Task: estimate the r2SCAN result for CaBiVO5 in #14.
Answer: mean Bader charge (Ca) 1.64 e, mean Bader charge (Bi) 1.96 e, mean Bader charge (V) 2.25 e and mean Bader charge (O) -1.17 e

Task: estimate the r2SCAN result for Mg4P6N12Te in #217.
Answer: mean Bader basin volume (Mg) 5.6 Å³, mean Bader basin volume (P) 3.4 Å³, mean Bader basin volume (N) 16.8 Å³ and mean Bader basin volume (Te) 53.1 Å³

Q: What does r2SCAN give for ScFeBC in #129?
A: The reflectance (450 nm) is 46 %, the reflectance (550 nm) is 46 %, the reflectance (633 nm) is 46 % and the reflectance (650 nm) is 47 %.

Q: What does r2SCAN give for Y2Sc3 in #166?
A: The colour CIELAB (L*) is 75, the colour CIELAB (a*) is 2, the colour CIELAB (b*) is 4 and the colour CIELAB (C*) is 4.